First-principles data

Within r2SCAN+rVV10, Tb₇HfS₁₂ (Pnnm) is found to have a density ρ of 6.55 g/cm^3, a ΔE vs. competing phases of 18 meV atom⁻¹ and a total density of states (TDOS) at E_F of 0.10 per eV per atom.
CaTa₂CN₂ (P6₃/mmc) was studied in r2SCAN, where its shear modulus μ equals 163 GPa and its E equals 400 GPa.
Within r2SCAN+rVV10, ZnSnSe3 (C2221) is found to have a shear modulus μ of 20 GPa and an E of 49 GPa.
Within r2SCAN+rVV10, GeNbSbO6 (P3) is found to have a B_0 of 68 GPa.
The (311) facet of Ca₆HfO₈ (Fm-3m) was studied in r2SCAN, where its surface energy σ equals 1.4 J/m².
LiCaPbInSe4 (Imma) was studied in HSE06, where its theoretical minimum direct energy gap equals 1.05 eV.
CsAuSiP₂ (Cmme) was studied in r2SCAN, where its E_f equals -0.5 eV per atom.
LiBa₂InTe₃ (P3m1) was studied in r2SCAN+rVV10, where its shear modulus μ equals 8 GPa and its E equals 21 GPa.